compound & system & theory & remark & electron affinity relative to the lower of the film's two vacuum levels [eV] \\
\hline
unsupported 5-cation-layer Hf₀.₅Zr₀.₅O₂ (101) slab cleaved from the tetragonal P42/nmc phase & indices based on a 3.6 × 3.6 × 5.2 Å unit cell, layered Hf/Zr ordering, 2 adsorbed H₂O per face, 45 Å² surface cell & one-shot HSE06 on r2SCAN+rVV10 orbitals and geometries & not checked against measurements; it may have no barrier to the lower form; sensitive to the arrangement of H; only metastable; the k-mesh can miss a band edge & 1.52 \\